The Ba(Hf)–F(O) pair in monoclinic hafnia (P2₁/c, no. 14) was studied in DFT-HSE06, where its binding energy Eb (Ba(Hf) (q = -2) + F(O) (q = +1) ⇌ (Ba(Hf)-F(O)) (q = -1), > 0 is attractive) equals 1.02 eV and its binding energy Eb (Ba(Hf) (q = -2) + F(O) (q = -1) ⇌ (Ba(Hf)-F(O)) (q = -3), > 0 is attractive) equals 0.98 eV.